DFT results

Within HSE06, monoclinic P21/c ZrO₂ with 9.38% cation-site Cd doping and 4.69% of O sites vacant for charge compensation (zero pressure, one Zr₂₉Cd₃O₆₁ SQS) (remark: not checked against measurements) is found to have an average high-frequency dielectric constant ε∞ of 4.41.
the tetragonal polymorph of Hf₀.₅Zr₀.₅O₂ (P42/nmc) with germanium replacing 6.25% of the host cations (in-plane lattice fixed to the polar phase's (111) plane at -1% biaxial strain, most stable orientation of this phase, one Hf₁₅Zr₁₅Ge₂O₆₄ special quasirandom structure) was studied in PBEsol (remark: not checked against measurements; the tetragonal cell is distorted, and is tetragonal only on average), where its average high-frequency dielectric constant ε∞ equals 5.24.
Within r2SCAN, monoclinic (P21/c) HfO2 with Sn on 6.25% of the cation sites (stress-free, one quasi-random Hf30Sn2O64 cell) (remark: not checked against measurements) is found to have an average high-frequency dielectric constant ε∞ of 4.54.
Within PBEsol, monoclinic (P21/c) ZrO2 with In on 6.25% of the cation sites and Nb on 6.25% of the cation sites (stress-free, one quasi-random Zr28In2Nb2O64 cell) (remark: not checked against measurements) is found to have an average high-frequency dielectric constant ε∞ of 5.39.
Within r²SCAN+rVV10, monoclinic P21/c Hf₀.₅Zr₀.₅O₂ with 9.38% cation-site Zn doping and 4.69% of O sites vacant for charge compensation (zero pressure, one Zr₁₅Hf₁₄Zn₃O₆₁ SQS) (remark: not checked against measurements) is found to have an average high-frequency dielectric constant ε∞ of 4.60.
Within r2SCAN, t-phase Hf₀.₅Zr₀.₅O₂ (space group P42/nmc) with 9.38 cation% Ga and 9.38 cation% V (zero pressure, one Hf₁₃Zr₁₃Ga₃V₃O₆₄ SQS) (remark: not checked against measurements; the tetragonal cell is distorted, and is tetragonal only on average) is found to have an average high-frequency dielectric constant ε∞ of 4.98.
polar o-ZrO₂ co-doped on the cation sublattice with Sr (3.12%) and W (3.12%) (zero pressure, one Zr₃₀SrWO₆₄ SQS) was studied in HSE06 (remark: not checked against measurements), where its average high-frequency dielectric constant ε∞ equals 4.69.
Within r²SCAN+rVV10, tetragonal HfO₂ (P42/nmc) with Zr on 75% of cation sites in a layer-by-layer filling of adjacent cation planes normal to the polar phase's c axis (no applied stress or strain, modeled with a Zr₂₄Hf₈O₆₄ cell) (remark: not checked against measurements) is found to have an average high-frequency dielectric constant ε∞ of 5.02.
t-phase ZrO₂ (space group P42/nmc) with 3.12 cation% Ba and 6.25 cation% Ta (zero pressure, one Zr₂₉Ta₂BaO₆₄ SQS) was studied in r²SCAN+rVV10 (remark: not checked against measurements), where its average high-frequency dielectric constant ε∞ equals 5.09.
polar orthorhombic HfO₂ whose cation sites are 12.5% Al and 6.25% Ce, with 3.12% of the O sites vacant to compensate (zero pressure, one Hf₂₆Al₄Ce₂O₆₂ SQS) was studied in LDA (remark: not checked against measurements), where its average high-frequency dielectric constant ε∞ equals 5.16.
Within PBEsol, the tetragonal (P42/nmc) phase of ZrO₂ doped with Gd on 6.25% of cation sites, with 1.56% of the O sites vacant for charge compensation (in-plane lattice fixed to the polar phase's (001) plane at -3% biaxial strain, most stable orientation of this phase, one Zr₃₀Gd₂O₆₃ special quasirandom structure) (remark: not checked against measurements) is found to have an average high-frequency dielectric constant ε∞ of 5.52.
monoclinic (P21/c) Hf0.5Zr0.5O2 with Lu on 12.5% of the cation sites and Ta on 12.5% of the cation sites (stress-free, one quasi-random Hf12Zr12Lu4Ta4O64 cell) was studied in r2SCAN (remark: not checked against measurements), where its average high-frequency dielectric constant ε∞ equals 4.73.
Within LDA, monoclinic P21/c HfO₂ with 3.12% cation-site Pb doping and 1.56% of O sites vacant for charge compensation (zero pressure, one Hf₃₁PbO₆₃ SQS) (remark: not checked against measurements) is found to have an average high-frequency dielectric constant ε∞ of 5.09.
the tetragonal polymorph of ZrO₂ (P42/nmc) with silicon replacing 6.25% of the host cations (in-plane lattice fixed to the polar phase's (001) plane at -3% biaxial strain, most stable orientation of this phase, one Zr₃₀Si₂O₆₄ special quasirandom structure) was studied in PBEsol (remark: not checked against measurements; the tetragonal cell is distorted, and is tetragonal only on average), where its average high-frequency dielectric constant ε∞ equals 5.37.
Within r2SCAN, HfO₂:Zr (P21/c monoclinic, Zr on 25% of cation sites) with the dopants filling neighbouring cation layers in turn, the layers normal to the b axis of the polar phase (no applied stress or strain, modeled with a Hf₂₄Zr₈O₆₄ cell) (remark: not checked against measurements) is found to have an average high-frequency dielectric constant ε∞ of 4.63.
Within LDA, Al-doped polar orthorhombic Hf₀.₅Zr₀.₅O₂ (Pca2₁) with Al on 6.25% of cation sites and charge-compensating vacancies on 1.56% of O sites (zero pressure, one Hf₁₅Zr₁₅Al₂O₆₃ SQS) (remark: not checked against measurements) is found to have an average high-frequency dielectric constant ε∞ of 5.22.
Within LDA, polar orthorhombic (Pca21) ZrO2 with La on 6.25% of the cation sites and H on 3.12% of the anion sites (stress-free, one quasi-random Zr30La2O62H2 cell) (remark: not checked against measurements) is found to have an average high-frequency dielectric constant ε∞ of 5.49.
Within r2SCAN, polar orthorhombic ZrO₂ with Ti substituting for 6.25% of the cations (zero pressure, one Zr₃₀Ti₂O₆₄ SQS) (remark: not checked against measurements) is found to have an average high-frequency dielectric constant ε∞ of 5.13.
Within r2SCAN, Zn-W co-doped m-ZrO₂ (P21/c), 3.12 cat% Zn and 3.12 cat% W (zero pressure, one Zr₃₀ZnWO₆₄ SQS) (remark: not checked against measurements) is found to have an average high-frequency dielectric constant ε∞ of 4.91.
HfO₂:Sn (25 cat%) in the monoclinic P21/c phase (zero pressure, one Hf₂₄Sn₈O₆₄ SQS) was studied in HSE06 (remark: not checked against measurements), where its average high-frequency dielectric constant ε∞ equals 4.22.
Within r2SCAN, m-phase Hf₀.₅Zr₀.₅O₂ (P21/c), W dopant at 6.25% of cation sites, compensating cation vacancies at 3.12% of cation sites (zero pressure, one Zr₁₅Hf₁₄W₂O₆₄ SQS) (remark: not checked against measurements) is found to have an average high-frequency dielectric constant ε∞ of 4.80.
monoclinic P21/c ZrO₂ with 3.12% cation-site Ni doping and 1.56% of O sites vacant for charge compensation (zero pressure, one Zr₃₁NiO₆₃ SQS) was studied in r2SCAN (remark: not checked against measurements), where its average high-frequency dielectric constant ε∞ equals 4.82.
polar orthorhombic (Pca21) ZrO2 with La on 3.12% of the cation sites and Ta on 3.12% of the cation sites (stress-free, one quasi-random Zr30LaTaO64 cell) was studied in r2SCAN (remark: not checked against measurements), where its average high-frequency dielectric constant ε∞ equals 5.04.
polar orthorhombic (Pca21) HfO2 with W on 6.25% of the cation sites and compensating vacancies on 3.12% of the cation sites (stress-free, one quasi-random Hf29W2O64 cell) was studied in HSE06 (remark: not checked against measurements), where its average high-frequency dielectric constant ε∞ equals 4.48.